[DFT-r2SCAN] Yb₃Si₅ in P6̄2m, hexagonal: magnetization M = 0.00 μ_B/atom
[r²SCAN+rVV10] CuSe₆Cl₂ in P1̄, triclinic: calculated band gap = 0.54 eV
[r²SCAN+U+rVV10] Mn₂CrBr₂Cl₄ in Pnnm, orthorhombic: magnetization M = 0.00 μ_B/atom
[an independent-particle absorption spectrum (r²SCAN+rVV10, shifted to HSE06's gap)] IrVO₄ in P2₁, monoclinic, gap: HSE06, wavelength: 589, thickness: 500: calculated absorption onset relative to the band gap = 0.07 eV, spread of the absorption onset energy E_onset between polarisations = 0.06 eV, linear absorption coefficient at a wavelength of 589 nm = 33.82 per μm, maximum theoretical power conversion efficiency (PCE) of a solar absorber layer 500 nm thick = 31.4 %, index of refraction n for 589 nm light = 4.26, birefringence value (Δn) at λ = 589 nm = 0.786
[DFT-r2SCAN] Eu₂Pd₅AuH in Ima2, orthorhombic (remark: the magnetic order is undecided): maximum local moment m_max = 6.57 μ_B, magnetisation μ0M = 0.00 T, unsigned degree of spin polarisation at EF = 1 %, lowest energy among non-FM spin configurations, referenced to FM = -2 meV per magnetic atom
[DFT-PBEsol] Cr₄CoAs₄ in I4/m, tetragonal (remark: the magnetic order is undecided): magnetization M = 0.09 μ_B/atom
[optB86b-vdW] BiAlO₃ in Cm, monoclinic: calculated band gap = 2.08 eV
[r²SCAN+rVV10] RbNi₃O₆ in C2/m, monoclinic: ΔEf = -1.23 eV per atom
[DFT-r2SCAN] Rb₄Sn in Im3̄m, cubic: D_calc = 2.18 g/cc, energy relative to competing phases = 120 meV/atom, E_coh per atom = 1.28 eV per atom, total DOS at the Fermi energy = 0.47 per eV per atom
[r²SCAN+rVV10] Rb₂AgSb in Cmcm, orthorhombic: ΔEf = -0.47 eV per atom
[DFT-r2SCAN] KNaCoN in Pmmm: V/N = 24.1 Å³/atom
[DFT-PBE] CeCoIn5 in P4/mmm: D_calc = 7.87 g/cc, energy relative to competing phases = -6 meV/atom, E_coh per atom = 3.25 eV per atom, total DOS at the Fermi energy = 0.98 per eV per atom
[DFT-r2SCAN] LiCu3Se3 in R-3m: D_calc = 5.64 g/cc, energy relative to competing phases = 15 meV/atom, E_coh per atom = 3.42 eV per atom, total DOS at the Fermi energy = 0.42 per eV per atom
[DFT-PBE] ScRu₂Al in Fm3̄m, cubic: V/N = 15.0 Å³/atom
[PBEsol against the same mixture] LaIrAs in I4₁md, tetragonal, compare: mixture: PBEsol energy relative to the mixture of competing phases = 18 meV/atom
[r²SCAN+rVV10] CuW₃TeI₅ in P1̄, triclinic: ΔEf = -0.16 eV per atom
[DFT-r2SCAN] RbOH in Cmc21: shear modulus of elasticity = 13 GPa, Young's modulus = 33 GPa
[DFT-PBE] Na₃Cd₂IrO₆ in C2/m, monoclinic: calculated band gap = 0.00 eV
[DFT-r2SCAN] Nb2Re4BeC in Amm2, no spin: ΔEf = -0.13 eV per atom
[r²SCAN+rVV10] Na₂W₄O₁₃ in P1̄, triclinic: calculated band gap = 2.28 eV; vs measured: band gap 3.1 eV
[DFT-r2SCAN] Na₂V₂As₂O in I4/mmm, tetragonal: D_calc = 4.33 g/cc, energy relative to competing phases = -23 meV/atom, E_coh per atom = 4.01 eV per atom, total DOS at the Fermi energy = 0.36 per eV per atom
[r²SCAN+rVV10] Cs₃KCdSe₃ in P31c, trigonal: D_calc = 4.19 g/cc, energy relative to competing phases = 74 meV/atom, E_coh per atom = 2.78 eV per atom
[HSEsol] RbLiZnS₂ in I4̄m2, tetragonal: calculated smallest direct gap = 3.69 eV, D_calc = 3.51 g/cc, energy relative to competing phases = -38 meV/atom
[DFT-PBE] LiPbF₃ in Imma, orthorhombic: calculated smallest direct gap = 3.86 eV